- MgLa₂Al₇ (space group P4̄m2), gallium substituting for aluminum (Ga_Al) (site 1 of 5), sublattice concentration 1/28: PBEsol electronic density of states near the Fermi level (within about 0.4 eV) 0.463 states/eV per atom
- PtInF6 (space group C2/m), Sn substituting for In, 1 in 4: vdW-DF (remark: doubtful: it includes the strain energy of another functional's geometry) ΔE_sub 0.20 eV
- BaAu₂GaAl (space group I4̄m2), (100) slab, thickness t = 6.7 Å: r2SCAN+D3(BJ)-ATM+SOC surface energy per unit area 0.99 J m-2
- HfZrBiSb, (112̄0)-cut slab, ca. 10 Å thick, outermost bismuth exchanged for lead: HSE06 computed bandgap 0.00 eV
- NbWMo₂Si₈ (space group I4/mmm), neutral antisite tungsten on the molybdenum sublattice (W_Mo), cell size N_atoms = 24: PBEsol electronic density of states near the Fermi level (within about 0.4 eV) 0.231 states/eV per atom
- MoMnNi₁₄ (space group P4/mmm), cobalt substituting for nickel (Co_Ni) (site 1 of 5), sublattice concentration 1/28: r²SCAN ΔE_sub -0.15 eV
- Cs₂In₂As₂O (space group C2/m), (010) slab, thickness t = 10.8 Å: HSE12 computed direct gap Eg,dir 1.782 eV
- Ta2O5 (space group Pmmn), Sb substituting for Ta, 12.5% Sb: HSE06 a-axis length 3.841 Å, cell length b 13.00 Å, lattice parameter c 3.842 Å, mean distance between the dopant and its 6 nearest neighbours 1.974 Å, change in average atomic volume -0.467 %
- Pb2Sn2S3Se (space group P4mm), (110) surface, 8.8 Å film: HISS+SOC ionization potential 4.61 eV
- K₂SrCd₂O₄ (space group C2/m), (010) slab, thickness t = 7.4 Å: r2SCAN+D3(BJ)-ATM computed direct gap Eg,dir 1.951 eV
- Ti3Sn (space group I4/mmm), V substituting for Ti (site 1 of 2), 1 in 27: r²SCAN (remark: doubtful: the cells may be in different spin or electronic states, so their differences needn't come from the stated change) ΔE_sub 0.05 eV
- 3R β-CuCNS, boron substituting for carbon (B_C), sublattice concentration 1/13: HSE06 (remark: doubtful) net spin magnetization integrated over the cell 1 μB
- MoVSe₂Te₂ (space group Pm): optB86b-vdW (remark: doubtful: it includes the strain energy of another functional's geometry) E_form -0.45 eV atom⁻¹
- Ru₄Co₅ (space group I4/mmm): PBEsol computed bandgap 0.00 eV
- Nb₆SnS₈ (space group P3̄), neutral oxygen interstitial (Oᵢ), cell size N_atoms = 30: PBEsol greatest distance moved by any host atom 0.480 Å
- Sc4AuSe3 (space group P2/c), (110) surface, 9.8 Å film: HSE06 electronic density of states near the Fermi level (within about 0.2 eV) 0.427 states/eV per atom
- CaLa₂Zn (space group Immm), (001) slab, thickness t = 6.1 Å: r2SCAN+SOC (remark: doubtful) electronic density of states near the Fermi level (within about 0.2 eV) 1.552 states/eV per atom
- Sr₂ScNbO₆ (space group P2₁/c), (010) slab, thickness t = 11.4 Å: r2SCAN+rVV10 computed bandgap 3.40 eV
- HfZr₆In (space group P6̄m2), neutral neon interstitial (Neᵢ), relative to the pure elements, supercell of 24 atoms: PET-OMAD-S (machine-learned potential) E_f 4.73 eV
- Ni₃Sn₂Sb (space group Cmcm), (100) slab, thickness t = 17.7 Å: EV93 electronic density of states near the Fermi level (within about 0.2 eV) 0.551 states/eV per atom
- PbCd3Se2S2 (space group Pmm2): r²SCAN effective mass of electrons 0.25 m₀
- SrScPt₂Ga₂ (space group P3̄m1): PET-OMat-S (machine-learned potential) elastic stiffness coefficient c44 20.94 GPa, ν_VRH 0.350, longitudinal sound velocity vl (polycrystalline) 3.523 km s⁻¹, polycrystalline transverse sound velocity 1.691 km s⁻¹, elastic Debye temperature θD 205.0 K
- Pt12PdIn3 (space group P4/mmm), neutral In vacancy (site 2 of 2), 32-atom cell, from the pure elements: r²SCAN E_f 2.71 eV
- wolframite-type nickel(II) molybdate (space group P2/c), bismuth substituting for molybdenum (Bi_Mo), sublattice concentration 1/8: PBEsol+DMFT (remark: not the ground state) maximum dynamically screened moment of a d shell in the paramagnetic state 1.805 μB, maximum short-time (τ = 0) d-shell moment 1.867 μB
- NiCu₂Sn₄ (space group R3̄m): LDA electronic density of states near the Fermi level (within about 0.2 eV) 0.400 states/eV per atom
- ordered In₀.₅Ga₀.₅As₀.₅Sb₀.₅ (space group P3m1), (112̄0) slab, thickness t = 8.6 Å: optB88-vdW ionization potential 4.96 eV
- Bi₂InFeO₆ (space group R3), neutral vacant bismuth site (Va_Bi) (site 1 of 2), cell size N_atoms = 30: BLYP computed highest occupied to lowest unoccupied eigenvalue gap 0.000 eV
- ordered Ti₂HfIr₂CoAl₁.₅Ga₀.₅ (space group Fmm2): HSE06 E_form -0.69 eV atom⁻¹
- Mg₃Y₃CuZnAl (space group P6̄), neutral antisite aluminum on the magnesium sublattice (Al_Mg), cell size N_atoms = 27: LDA electronic density of states near the Fermi level (within about 0.4 eV) 0.674 states/eV per atom
- LiTlCl₄ (space group C2/m): LDA (remark: doubtful) directionally averaged hole effective mass (harmonic mean) 2.892 m₀
- CoAuCuSn₃ (space group P3̄m1): r²SCAN electronic density of states near the Fermi level (within about 0.4 eV) 0.482 states/eV per atom
- Al3Ga3N5P (space group P1): HSE06 mean nearest-neighbour (NN) distance of gallium for a coordination number of 3 1.991 Å